La₃Cu₂Sb₄ (I4̄2d, no. 122), (213)-oriented surface / r2SCAN meta-GGA / surface energy per unit area: 0.86 J m-2
Rb₂HfTe₃ (P2₁/c, no. 14) / r2SCANh / computed smallest direct band-gap energy Eg,dir: 0.97 eV / computed Eg (with SOC): 0.83 eV / calculated density: 5.14 g/cm^3 / energy above the lowest-energy combination of other phases: -15 meV/atom